According to ωB97M-V//r2SCAN+rVV10, the ligand transfer F* + CCl4 → Cl* + CFCl3, which hands Cl to a top Zr atom (originally bonded to 6 F) on (100) surface of β-ZrF4 (1.54 nm^2 surface supercell) (remark: r2SCAN+rVV10 missed its lab check on barriers) has an activation energy Ea, referenced to the adsorbed state of 0.73 eV, a transition state energy with respect to the separated reactants of 0.19 eV and a reverse barrier from the adsorbed products of 0.33 eV.
According to LDA on r2SCAN+rVV10 geometries, a shorted capacitor of wurtzite Al0.67Sc0.33N (0001) between Pt(111) electrodes (8 cation planes thick, ordered alloy with zigzag chains of the rarer cation, fcc Pt strained to fit the film, abrupt single-domain model, with Nb in place of the metal of the electrode's first plane at its top interface, at the bottom electrode) (remark: the same calculation in r2SCAN+rVV10 missed its lab check; an electrode reconstructed; includes any change in the interface's bonding) has an electron barrier change ΔΦn upon polarization switching (away from the electrode minus toward it) of -0.40 eV.
According to rev-vdW-DF2, (CH3)3CNH2(a) → CH3C(CH2)(CH3)NH2(a) + H(a) on Rh(111) precovered with 1.3 hexafluoroacetylacetonato ligands/nm² (1.57 nm² cell, hfac: hexafluoroacetylacetonate) has a length of the breaking C-H bond in the transition state of 1.58 angstrom, an imaginary frequency of the transition state (magnitude, rigid slab) of 931 cm^-1, a net atomic Bader charges summed over the adsorbate in the transition state of 0.25 e and a ΔE_ZPE‡ for the forward reaction of -0.17 eV.
According to HSE06, a zirconium dopant on a hafnium site adjacent to a zirconium dopant on a hafnium site in m-hafnia (charge -1, spin 1/2, about C1 symmetry, nucleus: Hf with 7 O at 2.03 to 2.25 Å, 3.35 Å from the atom with the most spin) (remark: hardly checked against measurements for such a metal; the isotropic part lacks core polarization) has an isotropic component of the ¹⁷⁷Hf hyperfine tensor of -6.42 MHz and a ¹⁷⁷Hf anisotropic hyperfine parameter b (A∥ = a + 2b) of 0.81 MHz.
According to HSE06, P on Si's site next to Ti on Hf's site in HfSiO4 (I41/amd) (charge -1, spin 1, about Cs symmetry, nucleus: O with 1 Si at 1.60 Å, 1 Hf at 2.12 Å and 1 Ti at 2.13 Å, 2.13 Å from the atom with the most spin) has an isotropic ¹⁷O HFCC of 5.45 MHz, an electron–nuclear dipolar coupling constant T for ¹⁷O (A∥ = A_iso + 2T) of -0.17 MHz, a nuclear quadrupole coupling constant of ¹⁷O of -2.91 MHz, an asymmetry parameter of the electric-field-gradient (EFG) tensor of 0.64, a net unpaired spin inside the atomic Voronoi polyhedron of 0.042 electrons and a s-projected spin magnetization within the atom's PAW sphere of -0.001 electrons.
At the RPBE level, Re solute at the Σ5(210)[001] STGB in bcc W (one impurity atom per 0.90 nm²) (remark: only its sign in r2SCAN was checked against measurements) shows a Rice-Wang change in work of separation per solute atom, solute left in its as-cleaved position (negative if embrittling) of 0.15 eV.
According to rev-vdW-DF2//r2SCAN+rVV10, the ligand transfer F* + SiH4 → H* + SiH3F, which hands H to a top Ga atom (originally bonded to 3 F and 2 O) on fluorinated β-Ga2O3(010) with 11.6 F/nm² (1.37 nm^2 surface supercell) (remark: r2SCAN+rVV10 missed its lab check on barriers; the surface is metastable, as it has a lower form) has an activation energy Ea, referenced to the adsorbed state of 0.47 eV, a transition state energy with respect to the separated reactants of -0.06 eV, a reverse barrier from the adsorbed products of 0.90 eV and a maximum energy climb along the path through desorption, from any state to a later one of 0.62 eV.
According to r2SCAN+rVV10 on r2SCAN geometries, decohesion at a (111) layer of interstitial fluorine atoms in cubic iridium (Fm-3m) (Γ_F = 3.91 nm⁻² (1 per 4 primitive 2D cells), cell charge q = 0, cleaved between atomic planes spaced by 2.22 Å) (remark: not checked against measurements; r2SCAN probably overstates the clean faces' magnetism) has a change in work of separation per F solute atom vs. the undoped crystal, without surface relaxation of -5.06 eV, an ideal cleavage strength (rigid separation, estimated at the opening where the r2SCAN stress peaks) of 18.0 GPa and a relative change in peak traction compared with the pure crystal, estimated at the r2SCAN peak opening of -60.0 %.